Q: What does optB88-vdW give for the barium chromium arsenide BaCr2As2 [I4/mmm]?
A: The formation energy from the elements is -0.56 eV atom⁻¹.

Q: What does RPBE give for the lanthanum silver cobalt germanide LaAgCoGe2 [I-4m2] (remark: doubtful: it includes the strain energy of another functional's geometry)?
A: The formation energy from the elements is -0.30 eV atom⁻¹.